First-principles data

According to ωB97M-V//r²SCAN+rVV10, the reaction O-H* + CoCp(CO)2 → O-Co(CO)2* + CpH (CoCp(CO)2 = dicarbonyl(cyclopentadienyl)cobalt) on amorphous SiO2 with 4.1 OH per nm² (1.45 nm² cell) (remark: r2SCAN+rVV10 missed its lab check on barriers; a lower path may exist; one patch of a glass that a learned potential made; other bonds change too; the slab has a lower form) has a surface reaction barrier starting from the adsorbed state of 2.04 eV and an ETS − E(separated reactants) of 1.05 eV.